Computed values

## AlSb (F-43m), Cu on Al's site at the Al core of the 30° Shockley partial, Burgers vector 1/6⟨112⟩, line along ⟨110⟩, glide plane (111), core structure: glide set, with its core atoms paired along the line, one defect per 17.5 Å of line
r2SCAN results
remark: this method missed its lab check in Si
binding energy to the dislocation (positive if they attract, Fermi level 0.14 eV above the valence band): 1.11 eV
binding energy to the dislocation (positive if they attract, Fermi level 1 eV above the valence band): -0.11 eV

## gallium(III) arsenide (F-43m), Cd substituting for Ga at the As core of a 90° Shockley partial, Burgers vector 1/6⟨112⟩, line along ⟨110⟩, glide plane (111), core structure: glide set, with the double-period reconstruction, one defect per 16.0 Å of line
r2SCAN results
remark: this method missed its lab check in Si; includes the potential of a charged line, which depends on the cell
binding energy to the dislocation (positive if they attract, charge -1): 0.73 eV

## aluminum nitride (P63mc), carbon on the nitrogen site at the undissociated basal-plane screw dislocation, Burgers vector 1/3⟨11-20⟩, line along ⟨11-20⟩, core structure: shuffle set, in the middle of a six-membered ring, one defect per 12.4 Å of line
HSE06 on r2SCAN geometries results
remark: the same calculation in r2SCAN missed its lab check in Si
binding energy to the dislocation (positive if they attract, Fermi level 0.27 eV above the valence band): 4.56 eV
binding energy to the dislocation (positive if they attract, Fermi level 5.28 eV above the valence band): 0.76 eV

## AlAs (F-43m), Be on Al's site at the As core of the 90° Shockley partial, Burgers vector 1/6⟨112⟩, line along ⟨110⟩, glide plane (111), core structure: glide set, with the double-period reconstruction, one defect per 16.1 Å of line
HSE06 on r2SCAN geometries results
remark: the same calculation in r2SCAN missed its lab check in Si; includes the potential of a charged line, which depends on the cell
binding energy to the dislocation (positive if they attract, Fermi level 0.77 eV above the valence band): 0.54 eV
binding energy to the dislocation (positive if they attract, Fermi level 1.45 eV above the valence band): 0.54 eV